DFT results

formula  space group  case  theory  remark  result
zirconium copper oxide Zr6CuO  P-1, No. 2  (010)-oriented surface, top layer a half layer of O, then Zr  r2SCAN  -  E_surf 1.7 J/m²
HfO2  P42/nmc  O vacancy, in the growth that favours it most  r2SCAN with HSE06 band edges  further charges may be stable  defect formation energy at the valence band maximum (q = +2) -8.35 eV; defect formation energy at the valence band maximum (q = +1) -3.62 eV; defect formation energy at the valence band maximum (q = 0) 0.87 eV